According to HSE06 with spin-orbit coupling where it matters, at 300 K, Ge8Te7Se [R3m] has a hole density-of-states effective mass (HSE06) of 1.00 m_0.
According to HSE06 with spin-orbit coupling where it matters, at 300 K, tetragonal AgAs₂In₃Te₂ [P4̄m2, #115] has a hole density-of-states effective mass (HSE06) of 0.28 m_0.
According to HSE06 with spin-orbit coupling where it matters, at 300 K, monoclinic Ag₂HgS₃SeSn [Cm, #8] has a hole density-of-states effective mass (HSE06) of 1.02 m_0.
According to HSE06 with spin-orbit coupling where it matters, at 300 K, BaAs2P [C2/m] (carriers: holes) has a hole density-of-states effective mass (HSE06) of 0.54 m_0.
According to HSE06 with spin-orbit coupling where it matters, at 300 K, cubic ordered CdTe₀.₇₅Se₀.₂₅ [P4̄3m, #215] has a hole density-of-states effective mass (HSE06) of 0.86 m_0.
According to HSE06 with spin-orbit coupling where it matters, at 300 K, tolovkite (IrSbS) [P213] has a hole density-of-states effective mass (HSE06) of 1.44 m_0.
At the HSE06 with spin-orbit coupling where it matters, at 300 K level, wurtzite-stannite Cu₂GeS₄Zn [Pmn2₁, #31] shows a hole density-of-states effective mass (HSE06) of 1.05 m_0.
At the HSE06 with spin-orbit coupling where it matters, at 300 K level, trigonal Al₂Ga₄O₉ [P3̄c1, #165] (carriers: holes) shows a hole density-of-states effective mass (HSE06) of 6.58 m_0.
According to HSE06 with spin-orbit coupling where it matters, at 300 K, wurtzite-stannite Cu₂MgS₄Si has a hole density-of-states effective mass (HSE06) of 1.43 m_0.
According to HSE06 with spin-orbit coupling where it matters, at 300 K, stannite-type CdCu₂SiTe₄ has a hole density-of-states effective mass (HSE06) of 0.60 m_0.
According to HSE06 with spin-orbit coupling where it matters, at 300 K, trigonal AlSiTe₃ [P3̄1m, #162] has a hole density-of-states effective mass (HSE06) of 0.77 m_0.
At the HSE06 with spin-orbit coupling where it matters, at 300 K level, monoclinic AgBaS₃Tb [C2/m, #12] (remark: without spin-orbit coupling) shows a hole density-of-states effective mass (HSE06) of 1.17 m_0.